* cubic SrTl [Pm-3m]: PBE DOS within ~0.2 eV of EF 0.611 states/eV per atom, mean Fermi speed 7.547 10⁵ m/s, Drude ħω_p (rms average over x, y and z) 5.376 eV, orientation-averaged ρλ product 13.92 10⁻¹⁶ Ω m²